compound	case	method	quadrupole coupling constant of ⁶⁷Zn [MHz]	net spin within the atom's Voronoi cell [electrons]
zinc oxide	vacancy–N complex (V_Zn–N_O), charge +1, spin 1, about C1 symmetry, nucleus: Zn with 3 O at 1.92 to 1.95 Å and 1 N at 2.14 Å, 2.14 Å from the atom with the most spin	r²SCAN on HSE06 geometries	29.9	0.058